Calculated properties

formula	space group	system	functional	remark	average DOS within approximately ±0.4 eV of the Fermi level [states/eV per atom]
GeSn7	P-43m	-	RPBE	-	0.104
C1 Ge1 Si2	#156	Ge-site P, site fraction 1/9	DFT (LDA)	-	0.209
Hf2 N6 Nb1 Zr3	#10	-	RPBE	-	0.322
C4 Si3 Ta1	#156	-	AM05	-	0.283
PtNiSi2	P4mm	neutral Si vacancy (next to 2 Ni, 4 Pt and 4 Si), 32-atom cell	DFT-PBEsol	-	0.191
B19 TiPt	-	Pt-site Ag, site fraction 1/16	DFT-PBE	-	1.030
C4 Cr1 Ti4 V1	#2	-	DFT (r2SCAN)	-	0.517
zeta-Fe2N-type tungsten hemicarbide	-	-	DFT (r2SCAN)	-	0.450
In2GaAs2Sb	P3m1	-	DFT-PBE	-	0.095
C1 Ge2 Si1	#115	-	DFT-PBEsol	-	0.093
Ag3 Zn1	#194	-	DFT-PBEsol	doubtful	0.252
Hf1 N2 Zr1	#187	neutral native N interstitial, simulation box of 36 atoms	DFT-PBE	-	0.231